First-principles data

Task: estimate the r2SCAN with spin–orbit coupling result for PdNa₂H₂ (space group I4/mmm, no. 139) (r2SCAN-relaxed structure).
Answer: mean Fermi velocity 5.12 ×10⁵ m/s

Q: What does hybrid DFT (HSE06) give for CaRu2Ge2 (space group I4/mmm) (r2SCAN structure)?
A: The mean Fermi velocity is 5.14 ×10⁵ m/s.

Task: estimate the hybrid DFT (HSE06) result for IrCuAl2 (space group Cmme) (r2SCAN structure, axes a < c < b).
Answer: mean Fermi velocity 6.57 ×10⁵ m/s

Task: estimate the r2SCAN with spin–orbit coupling result for Ru₃LaB₂ (space group P6/mmm, no. 191) (r2SCAN-relaxed structure).
Answer: mean Fermi velocity 4.27 ×10⁵ m/s

Task: estimate the DFT-PBEsol result for Pt₂Si₃ (space group P6₃/mmc, no. 194) (r2SCAN-relaxed structure).
Answer: mean Fermi velocity 9.07 ×10⁵ m/s

Task: estimate the LAK result for TaTe₄ (space group P4/mcc, no. 124) (r2SCAN-relaxed structure) (remark: without dispersion, so weakly bound layers or chains may lie too far apart).
Answer: mean Fermi velocity 5.20 ×10⁵ m/s

Q: What does DFT-PBEsol give for Sc₅Ge₃ (space group P6₃/mcm, no. 193) (r2SCAN-relaxed structure)?
A: The mean Fermi velocity is 2.03 ×10⁵ m/s.

Q: What does hybrid DFT (HSE06) give for NiZrSi (space group Pnma, no. 62) (r2SCAN-relaxed structure, b < a < c)?
A: The mean Fermi velocity is 3.88 ×10⁵ m/s.

Q: What does DFT-PBEsol give for rocksalt NbC (space group Fm3̄m, no. 225) (r2SCAN-relaxed structure)?
A: The mean Fermi velocity is 8.16 ×10⁵ m/s.

Q: What does DFT-PBEsol give for SrPt3Al2 (space group P6/mmm) (r2SCAN structure)?
A: The mean Fermi velocity is 9.75 ×10⁵ m/s.

Q: What does DFT-PBEsol give for HgPt (space group P4/mmm, no. 123) (r2SCAN-relaxed structure)?
A: The mean Fermi velocity is 11.2 ×10⁵ m/s.

Task: estimate the r2SCAN with spin–orbit coupling result for D022 Ni₃Ta (space group I4/mmm, no. 139) (r2SCAN-relaxed structure).
Answer: mean Fermi velocity 5.06 ×10⁵ m/s

Task: estimate the hybrid DFT (HSE06) result for In₉Ni₄La₁₁ (space group Cmmm, no. 65) (crystal structure from r2SCAN, cell edges c, a, b in order of increasing length).
Answer: mean Fermi velocity 3.85 ×10⁵ m/s

Task: estimate the DFT-PBEsol result for LuNiGe (space group Pnma) (r2SCAN structure, axes b < a < c).
Answer: mean Fermi velocity 4.44 ×10⁵ m/s

Task: estimate the hybrid DFT (HSE06) result for RhTaGe (space group Pnma, no. 62) (r2SCAN-relaxed structure, b < a < c).
Answer: mean Fermi velocity 3.41 ×10⁵ m/s

Task: estimate the hybrid DFT (HSE06) result for ZrP2 (space group Pnma) (r2SCAN structure, axes b < a < c).
Answer: mean Fermi velocity 5.96 ×10⁵ m/s